First-principles data

According to DFT (r2SCAN), stannite-type Cu2MnSnSe4 has a magnetic moment per atom of 0.6 μ_B/atom.

According to DFT (LDA), L12 Pt3Ag in Pm-3m (+1.5% biaxial strain in the (110) plane) has a minimum optical phonon frequency ω_min at the Γ point (imaginary modes negative) of 121.0 1/cm.